Calculated properties

Formula, System, Method, Result
single gas-phase pair of neutral In and Re atoms, minimum-energy electronic state among those found, scalar-relativistic r2SCAN, HOMO level at 0.9 Å separation -5.31 eV; HOMO level at 1 Å separation -5.21 eV; HOMO level at 1.1 Å separation -5.06 eV; HOMO level at 1.2 Å separation -5.05 eV; HOMO level at 1.3 Å separation -4.61 eV; HOMO level at 1.4 Å separation -5.12 eV
single gas-phase pair of neutral I and Xe atoms, minimum-energy electronic state among those found, scalar-relativistic r2SCAN, HOMO level at 0.35 Å separation -2.51 eV; HOMO level at 0.4 Å separation -3.87 eV; HOMO level at 0.45 Å separation -3.56 eV; HOMO level at 0.5 Å separation -6.39 eV; HOMO level at 0.6 Å separation -4.94 eV; HOMO level at 0.7 Å separation -4.37 eV
single gas-phase pair of neutral Ne and Sn atoms, minimum-energy electronic state among those found, scalar-relativistic r2SCAN, HOMO level at 1.8 Å separation -4.07 eV; HOMO level at 2 Å separation -4.13 eV; HOMO level at 2.2 Å separation -4.20 eV; HOMO level at 2.4 Å separation -4.26 eV; HOMO level at 2.6 Å separation -4.31 eV; HOMO level at 2.8 Å separation -4.34 eV
single gas-phase pair of neutral Si and Sr atoms, minimum-energy electronic state among those found, scalar-relativistic r2SCAN, HOMO level at 0.5 Å separation -3.18 eV; HOMO level at 0.6 Å separation -3.94 eV; HOMO level at 0.7 Å separation -3.56 eV; HOMO level at 0.8 Å separation -4.20 eV; HOMO level at 0.9 Å separation -3.83 eV; HOMO level at 1 Å separation -3.61 eV
single gas-phase pair of neutral In and Te atoms, minimum-energy electronic state among those found, scalar-relativistic r2SCAN, HOMO level at 0.8 Å separation -2.95 eV; HOMO level at 0.9 Å separation -2.05 eV; HOMO level at 1 Å separation -2.29 eV; HOMO level at 1.1 Å separation -2.76 eV; HOMO level at 1.2 Å separation -3.24 eV; HOMO level at 1.3 Å separation -3.68 eV
single gas-phase pair of neutral Ag and Au atoms, minimum-energy electronic state among those found, scalar-relativistic r2SCAN, HOMO level at 0.4 Å separation -4.33 eV; HOMO level at 0.45 Å separation -5.08 eV; HOMO level at 0.5 Å separation -6.14 eV; HOMO level at 0.6 Å separation -5.92 eV; HOMO level at 0.7 Å separation -6.18 eV; HOMO level at 0.8 Å separation -6.38 eV
single gas-phase pair of neutral Be and Mo atoms, minimum-energy electronic state among those found, scalar-relativistic r2SCAN, HOMO level at 0.1 Å separation -4.45 eV; HOMO level at 0.125 Å separation -4.52 eV; HOMO level at 0.15 Å separation -4.58 eV; HOMO level at 0.2 Å separation -4.69 eV; HOMO level at 0.25 Å separation -4.71 eV; HOMO level at 0.3 Å separation -3.73 eV
an isolated pair of neutral Rh and Ag atoms, lowest electronic state found, scalar-relativistic r2SCAN, HOMO level at 0.8 Å separation -5.09 eV; HOMO level at 0.9 Å separation -5.00 eV; HOMO level at 1 Å separation -5.15 eV; HOMO level at 1.1 Å separation -4.86 eV; HOMO level at 1.2 Å separation -4.46 eV; HOMO level at 1.3 Å separation -4.21 eV